Calculated properties

Compound	Case	Functional	Remark	Result
gas-phase reaction Mo(cyclo[CH2CHCHCHCHCHCH])(CO)2 + Si(OH)3(Si(OH)3) → Mo(cyclo[CH2CHCHCHCHCHCH])(Si(OH)3)2(CO)2	second reactant: a molecular model of an oxygen vacancy, which is an Si-Si bond; surface modeled: silica	r2SCAN-D4//ωB97X-D3(BJ)	not checked against measurements	ΔH of reaction at 298 K -154.4 kJ mol⁻¹
bimolecular gas-phase exchange AlF<sub>3</sub> + Ga(CH<sub>3</sub>)<sub>3</sub> → Al(CH<sub>3</sub>)F<sub>2</sub> + Ga(CH<sub>3</sub>)<sub>2</sub>F	-	ωB97M-V//ωB97X-D3(BJ)	not checked against measurements	ΔH of reaction at 298 K 30.1 kJ mol⁻¹; ΔG<sub>r</sub> at 1 bar and 100 °C 22.6 kJ mol⁻¹; ΔG<sub>r</sub> at 1 bar and 200 °C 20.6 kJ mol⁻¹; ΔG<sub>r</sub> at 1 bar and 300 °C 18.6 kJ mol⁻¹; ΔG<sub>r</sub> at 1 bar and 400 °C 16.5 kJ mol⁻¹
gas-phase protolysis Ir(EtCp)(CO)2 + HCl → IrCl(CO)2 + EtCpH	EtCpH: 1-ethylcyclopentadiene	PW6B95-D3(BJ)//ωB97X-D3(BJ)	the same calculation in ωB97M-V missed its lab check on transition metals' reaction enthalpies	ΔH of reaction at 298 K 101.2 kJ mol⁻¹
the gas-phase insertion Ta(CH3)3Cl2 + SiF2 → Ta(SiF2CH3)(CH3)2Cl2	-	r2SCAN-D4//ωB97X-D3(BJ)	the same calculation in ωB97M-V missed its lab check on transition metals' reaction enthalpies	ΔH of reaction at 298 K -162.8 kJ mol⁻¹
gas-phase proton-transfer reaction SiHCl<sub>2</sub>OH + H<sub>2</sub>O → SiHCl(OH)<sub>2</sub> + HCl	-	r2SCAN-D4//ωB97X-D3(BJ)	-	ΔH of reaction at 298 K -15.2 kJ mol⁻¹
bimolecular gas-phase exchange BH(CH<sub>3</sub>)<sub>2</sub> + AlH<sub>3</sub> → BH<sub>2</sub>CH<sub>3</sub> + AlH<sub>2</sub>(CH<sub>3</sub>)	-	PBE0-D3(BJ)//ωB97X-D3(BJ)	not checked against measurements	ΔH of reaction at 298 K 12.7 kJ mol⁻¹
gas-phase protolysis Ni(EtCp)2 + HCl → Ni(EtCp)Cl + EtCpH	EtCpH: 1-ethylcyclopentadiene	PBE0-D3(BJ)//ωB97X-D3(BJ)	the same calculation in ωB97M-V missed its lab check on transition metals' reaction enthalpies	ΔH of reaction at 298 K 1.9 kJ mol⁻¹
bimolecular gas-phase exchange MoO<sub>2</sub>Cl<sub>2</sub> + Ga(CH<sub>3</sub>)<sub>3</sub> → MoO<sub>2</sub>(CH<sub>3</sub>)Cl + Ga(CH<sub>3</sub>)<sub>2</sub>Cl	-	PBE0-D3(BJ)//ωB97X-D3(BJ)	not checked against measurements	ΔH of reaction at 298 K -30.9 kJ mol⁻¹
gas-phase proton-transfer reaction TaClF<sub>4</sub> + HCl → TaCl<sub>2</sub>F<sub>3</sub> + HF	-	CCSD(T)//ωB97X-D3(BJ)	the same calculation in ωB97M-V missed its lab check on transition metals' reaction enthalpies	ΔH of reaction at 298 K 30.5 kJ mol⁻¹
bimolecular gas-phase exchange SiHCl<sub>3</sub> + Ga(CH<sub>3</sub>)<sub>3</sub> → SiHCl<sub>2</sub>CH<sub>3</sub> + Ga(CH<sub>3</sub>)<sub>2</sub>Cl	-	CCSD(T)//ωB97X-D3(BJ)	not checked against measurements	ΔH of reaction at 298 K -68.2 kJ mol⁻¹
gas-phase reaction of ReCl5 with (CH3)2NNH2 to form Re(CH3N(CH3)NH)Cl4 by proton transfer and HCl elimination	-	PBE0-D3(BJ)//ωB97X-D3(BJ)	the same calculation in ωB97M-V missed its lab check on transition metals' reaction enthalpies; strong spin-orbit coupling is left out	ΔH of reaction at 298 K -71.2 kJ mol⁻¹
gas-phase proton-transfer reaction In(CH<sub>3</sub>)<sub>3</sub> + PH<sub>3</sub> → In(CH<sub>3</sub>)<sub>2</sub>(PH<sub>2</sub>) + CH<sub>4</sub>	-	CCSD(T)//ωB97X-D3(BJ)	-	ΔH of reaction at 298 K -76.1 kJ mol⁻¹
gas-phase ligand exchange via proton transfer InCl<sub>3</sub> + (CH<sub>3</sub>)<sub>3</sub>CNH<sub>2</sub> → In((CH<sub>3</sub>)<sub>3</sub>CNH)Cl<sub>2</sub> + HCl	-	r2SCAN-D4//ωB97X-D3(BJ)	-	ΔH of reaction at 298 K 82.6 kJ mol⁻¹
gas-phase oxidative addition Ir(Me-amd)(CO) + H2 → IrH2(Me-amd)(CO)	Me-amd: N,N'-dimethylacetamidinate	PBE0-D3(BJ)//ωB97X-D3(BJ)	the same calculation in ωB97M-V missed its lab check on transition metals' reaction enthalpies	ΔH of reaction at 298 K -184.1 kJ mol⁻¹
the gas-phase protolysis Ru(acac)2(CO)2 + HCl → Ru(acac)Cl(CO)2 + Hacac	Hacac: acetylacetone (enol), acac: acetylacetonate	PBE0-D3(BJ)//ωB97X-D3(BJ)	the same calculation in ωB97M-V missed its lab check on transition metals' reaction enthalpies	ΔH of reaction at 298 K 50.1 kJ mol⁻¹
the gas-phase reaction RhF6 → RhF4 + F2	-	CCSD(T)//PBE0-D3(BJ)	not checked against measurements; the program warned about an electronic state; a large T1 diagnostic	molar reaction enthalpy at 298 K 155.5 kJ mol⁻¹